ωB97M-V/SMD//B3LYP-D4 with no outer waters gives the [Co(C₄H₁₃N₃)(H₂O)₃]²⁺ complex in water (octahedral, quartet, ligand bound by 3 amine N; ligand, in any protonation state: diethylenetriamine) an ε_HOMO of -9.308 eV, a lowest virtual orbital energy εL (possibly a diffuse state) of 0.562 eV, a Gibbs energy of solvation in a continuum solvent of -802.1 kJ/mol and an electric dipole moment μ (centre-of-mass origin) of 4.26 D.

r2SCAN+rVV10 predicts that the etch step (*O)(*Si)(*SiH)SiF + HF(g) + H2O(g) → (*Si)(*SiH)SiF2···*OH + H2O(g) (HF adding across the Si-O back bond, with H2O as the proton's relay; O inserted in one of its back bonds) on silicon (100) surface in the 2×1 reconstruction with one hydrogen atom at each end of every dimer (1.18 nm² cell) has a length of the newly formed Si–F bond in the product of 1.67 Å and a length of the newly formed O–H bond in the product of 0.98 Å.

r2SCAN+rVV10 predicts that O-covered NiAl(110) at a coverage of 4.3 O atoms/nm², starting from the clean surface (0.92 nm² cell) has a mean Bader charge (added O bonded to 2 Al and 1 Ni) of -1.57 e, a mean O-Ni bond length (added O bonded to 2 Al and 1 Ni) of 1.920 Å and a mean O-Al bond length (added O bonded to 2 Al and 1 Ni) of 1.776 Å.

PBEsol on r2SCAN geometries gives W on Ta's site in amorphous Ir45Ta55 (mean over sites) (remark: not checked against measurements; a learned potential made the glass; only 2 sites gave a value) a site-substitution energy against elemental bulk W and Ta of 0.28 eV.

B2GP-PLYP-D3(BJ)//ωB97X-D3(BJ) gives B–F bond cleavage on electron attachment to gas-phase BF giving F⁻ and neutral B (remark: not checked against measurements) a thermochemical threshold Eth(0 K) of 4.36 eV.

RPBE//rev-vdW-DF2 predicts that AlBr3 (P21/c) (remark: not checked against measurements) has a formation energy (from solid Al and Br₂ gas) of -1.11 eV/atom.

RPBE gives Co at the Cu/TaN coincidence phase boundary, (111) plane of Cu against the N-terminated (0001) plane of WC-type TaN (one solute atom per 0.66 nm², matched at 4:3 surface cells, rotated by 30°, TaN strained by -0.6% and -0.6%) (remark: the same calculation in r2SCAN missed its lab check; an idealized interface, with no sites tried inside the TaN; the fracture surfaces are metastable) a Rice-Wang change in work of separation per solute atom, solute on the TaN fracture surface (negative if embrittling) of -0.04 eV.

DFT (LDA) predicts that the polar Pca2₁ phase of ZrO₂ with 6.25 cat.% Ti ((001) film at +2% biaxial strain, one quasi-random Zr30Ti2O64 cell, uniform polarization reversal through the tetragonal structure) (remark: not checked against measurements; the tetragonal structure is no minimum here, so the path may pass by others) has an energy offset of the reversed-polarization state from the starting state, without dopant migration of 3.0 meV per formula unit and a spontaneous polarisation along c, taken as half the switched charge of 47.9 μC cm⁻².

hybrid DFT (HSE06) gives Al/V co-doped tetragonal ZrO₂ (P42/nmc) with 6.25% Al and 6.25% V on the cation sites (stress-free, one quasi-random Zr28Al2V2O64 cell) (remark: not checked against measurements; the tetragonal cell is distorted, and is tetragonal only on average) a calculated Eg (counting any defect levels) of 4.23 eV.

r2SCAN-D4//PBE0-D3(BJ) gives the gas-phase reaction Ti(OiPr)4 → Ti(OH)(OiPr)3 + propene (remark: not checked against measurements) a reaction enthalpy change, ΔH_rxn (298 K) of 77.0 kJ/mol.

RPBE on rescaled r2SCAN geometries gives a self-supporting film (orientation (101), thickness 1.19 nm) of MoSi₂ (I4/mmm) (12 atomic layers, both faces Si-terminated and cut 0.99 Å above the next Mo layer) a Fermi-level DOS per atom of 0.473 states/(eV atom).

r2SCAN+rVV10 predicts that monoclinic (P21/c) HfO2 with Sc on 6.25% of the cation sites and compensating vacancies on 1.56% of the O sites (stress-free, one quasi-random Hf30Sc2O63 cell) has a theoretical density of 9.774 g/cc and an effective polar phonon frequency of 347 cm^-1.